Calculated properties

Crystal, Theory, Remark, Result
"niobium-doped WSe2 with a dopant concentration of 10^20.7 cm⁻³, annealed at 675 °C after growth at 1100 °C, an anion share of 0.5 and a hydrogen partial pressure of 10^−4 bar", our DFT code (r²SCAN), -, log10 of the holes per cm³ 20.70; acceptor level 0.0823 eV; log10 of the solubility per cm³ 21.08; supersaturation -0.265 eV
"crystal of SnSe grown at anion share 0.9 and a temperature of 700 °C, with sodium doping of 10^19.7 per cm³", VASP (PBEsol with hybrid band edges), -, log10 of the holes per cm³ 19.82; log10 of the compensating charge per cm³ 15.99; log10 of the solubility per cm³ 20.41; supersaturation -0.293 eV
"GaAs:Mg (43% AlAs, [Mg] = 10^18.2 cm⁻³, growth temperature 800 °C, anion share 0.5)", VASP (PBEsol with hybrid band edges), -, log10 of the holes per cm³ 18.06; acceptor level 0.0364 eV; supersaturation -0.0529 eV
"WS2, doped with 10^18 cm⁻³ Nb, grown at 1100 °C with anion share 0.1", our DFT code (r²SCAN), -, log10 of the holes per cm³ 17.55; acceptor level 0.110 eV; log10 of the solubility per cm³ 20.44; supersaturation -1.13 eV
"CuGaO2, doped with 10^20.7 cm⁻³ Mg, grown at 800 °C with anion share 0.7 and copper share 1", our DFT code (r²SCAN), -, log10 of the holes per cm³ 19.68; acceptor level 0.452 eV; log10 of the compensating charge per cm³ 13.85
"GaSb, doped with 10^18.95 cm⁻³ Mg, grown at 700 °C with anion share 0.5", VASP (PBEsol with hybrid band edges), -, log10 of the holes per cm³ 19.00; acceptor level 0.0102 eV; log10 of the compensating charge per cm³ 15.74; supersaturation -0.185 eV
"4H-SiC crystal grown in hydrogen (10^−1 bar, 2050 °C, anion share 1) with Al incorporated at 10^17.65 cm⁻³ and then heat-treated at 2050 °C", VASP (PBEsol with hybrid band edges), "hydrogen from H2 or its compound with the anion, whichever gives it the lower chemical potential", log10 of the holes per cm³ 15.64; log10 of the compensating charge per cm³ 14.5; supersaturation -1.77 eV
"crystal of SnS grown at anion share 1 and a temperature of 700 °C, with sodium doping of 10^20.4 per cm³", VASP (PBEsol with hybrid band edges), -, log10 of the holes per cm³ 20.40; log10 of the compensating charge per cm³ 16.71; log10 of the solubility per cm³ 20.55; supersaturation -0.0846 eV